Computed values

Compound	Case	Method	Remark	Result
fluorinated (-111) facet of m-ZrO2 carrying 18.0 F per square nanometre	ligand transfer F* + HCOOH → HCOO* + HF, which hands HCOO to a top Zr atom (originally bonded to 5 F and 3 O), 1.33 nm^2 surface supercell	rev-vdW-DF2//r²SCAN+rVV10	not checked against measurements; the product has a lower form; the starting site has a lower form; the surface is metastable, as it has a lower form	energy change of reaction, separated reactants to products after desorption 0.30 eV; desorption energy of the gaseous reaction product 0.49 eV
(0001) plane of low quartz (α-SiO2) with a silanol number of 9.7 OH/nm² (all geminal)	ordered monolayer of the silanetriol C6H3F5O3Si (O-H* + R-Si(OH)3 → O-Si(OH)2R* + H2O, R = pentafluorophenyl), 2.44 molecules/nm², 1 per cell	r²SCAN+rVV10 on rev-vdW-DF2 geometries	not checked against measurements; the silanes aren't cross-linked	per-molecule reaction energy ΔE_r (from the uncoated surface and gaseous reactant, ΔE_r < 0 favorable) -0.84 eV
a 3-layer stack of InSe in AbbA BccB AbbA stacking	sites lettered from the bottom, anions in capitals	rev-vdW-DF2	not checked against measurements; sensitive to the choice of valence shells	E_b per interface 15.88 meV/Å^2
m-phase ZrO2 (P21/c) containing magnesium at 6.25% and niobium at 12.5% of all cations	fully relaxed Zr26Nb4Mg2O64 supercell, one special quasi-random structure	r²SCAN+rVV10	-	density (ρ) 5.751 g/cm³; effective frequency of the polar lattice vibrations 342 cm-1